Compound  Symmetry  Case  Method  Remark  Result
paracelsian-type Ga2SrSi2O8  -  silicon vacancy (V_Si), Wyck. 4e, frac. coords 0.45 0.7 0.06, defect's lowest-energy growth limit  r2SCAN with HSE06 band edges  -  defect formation energy at the valence band maximum (q = -4) 20.68 eV
Ca3Al2As4  C2/c  Al on Ca's site, site 4e at 0 0.1 0.25  r2SCAN with HSE06 band edges  -  number of unpaired electrons (q = +1) 0.00; number of unpaired electrons (q = 0) 1; number of unpaired electrons (q = -1) 0.00
HfZrO4  Pc  Mg on Hf's site next to a vacancy of O, an ordered alloy  HSE06  the host may rearrange around Mg_Hf–v_O(+2); a lower state of Mg_Hf–v_O(+2) may be missing  net magnetic moment of the defect with charge +2 0 Bohr magnetons
Sn(PF6)F  P1  interstitial Cu  r2SCAN+rVV10 with HSE06 band edges  further charges may be stable  number of unpaired electrons (q = +3) 2; number of unpaired electrons (q = +2) 1; number of unpaired electrons (q = +1) 0.00; number of unpaired electrons (q = -1) 0.00
RhScLa2O6(10-1) surface  P2_1/c  terminated by 2 O over O, from the bulk band edges  HSE06  -  electron affinity χ 1.8 eV
In4PtRh(100) surface  P4/mmm  terminated by a half-occupied layer of RhIn2 over PtIn2  r2SCAN  -  E_surf 1.0 J/m^2
Mg3PdO8B2(100) surface  C2/m  terminated by O over Mg, O and B  r2SCAN  -  average surface stress (fxx + fyy)/2 (positive in tension) 2.0 N/m
InCrO4F  C2/m  (20-1) surface, ending in O over F  r2SCAN  -  outward shift δz of outer O atoms with respect to mid-slab -0.15 angstrom
AlLaO3  Cmcm  samarium at the lanthanum position (Sm_La), atomic position 8e: 0.33, 0, 0  r2SCAN with HSE06 band edges  -  no-phonon line energy for electron trapping by the defect in charge state +1 5.19 eV; Franck–Condon shift for electron capture at charge +1 1.35 eV; ⟨ħω⟩ (e⁻ capture, initial q = +1) 52 meV; lower bound to the Huang-Rhys S factor for electron capture at a centre in charge state +1 25.9; configuration-coordinate crossing-point barrier for electron capture by the +1 charge state 2.72 eV; vertical emission energy for radiative electron capture by the +1 state 3.84 eV
Ir3LaSi7(0001) surface  R-3c  terminated by a half-occupied layer of La over 3 Si, from the bulk band edges  HSE06  -  ionization potential 4.0 eV
AlAg2BSe4  I-4  selenium vacancy (V_Se), under the most favorable growth conditions for the defect  r2SCAN with HSE06 band edges  -  formation energy (EF = Eg/2) 2.38 eV
rhombohedral Sb  R-3m  dilute limit of Co doping  r2SCAN+rVV10  it replaces Sb  solution energy relative to the elemental solute 1.54 eV; solution energy referenced to the solute chemical potential at saturation 2.15 eV; misfit volume ΔV -24.6 Å³ per solute atom; solute magnetic moment 1.6 Bohr magnetons